DFT results

Crystal	Symmetry	System	expt.	Theory	Remark	Result
orthorhombic Ag4 Ga1 In1 Li2	Cmmm, No. 65	at the lattice parameters of Ag4Zn2InGa	-	HSE	without LO-TO splitting	ω_max(Γ) 350 1/cm
rhombohedral Ge4 Ir1 Ni2	R-3m, No. 166	-	-	r²SCAN	-	ρ_calc 9.418 g/cm3; mean nearest-neighbor separation 2.437 Å; unit-cell edge length a 3.775 Å; cell length c 25.72 Å; Ir-site bond length averaged over the 8 nearest neighbours 2.538 Å
tetragonal Ga5 Sc1 Zn1	P4/mmm, No. 123	at the lattice parameters of YZnGa5	-	r²SCAN	-	theoretical band-gap energy 0.00 eV
tetragonal In2 Li1 S2 Sb1	I-4m2, No. 119	-	-	HSE	doubtful: it includes the strain energy of another functional's geometry	ΔHf -0.69 eV per atom
trigonal Al2 In1 P3	P3m1, No. 156	-	-	HSE	-	theoretical min. direct gap 2.753 eV
monoclinic Be1 Cd1 Se4 Zn2	Cm, No. 8	-	-	mBJ	-	theoretical band-gap energy 2.63 eV
L12 PdCu3	Pm-3m, No. 221	under 3 GPa pressure	PdCu3 (Fm-3m) at ambient pressure: band gap 0 eV (a metal, no gap)	GGA-PBEsol	-	theoretical band-gap energy 0.00 eV
MgCd2Hg2S5	R3m	-	-	DFT-LDA	-	electron band mass 0.05 m0
La2Ag4Zn3In	Amm2	-	-	PET-OMAD-S (machine-learned potential)	doubtful: it relaxed to a cell whose proportions differ from the given one's by over 8%	volume per atom 21.2 Å³ per atom
cubic Cd1 Cl6 Cs2 Sr1	Fm-3m, No. 225	+1.6% (110) biaxial strain	-	r²SCAN+D4	without LO-TO splitting	ω_max(Γ) 281 1/cm
PtSeTe	C2/m	-	-	vdW-DF3-opt1	-	theoretical band-gap energy 0.00 eV
monoclinic Ge5 P6 Pb1	Cm, No. 8	-	-	HSE06+D3(BJ)	-	ΔHf 0.10 eV per atom